Q: What does DFT-r2SCAN give for a neutral missing Ru atom in YRuP in P-62m (27-atom cell)?
A: The mean outward NN displacement Δr around the defect is 0.000 angstrom and the maximum host-atom displacement Δr_max is 0.144 angstrom.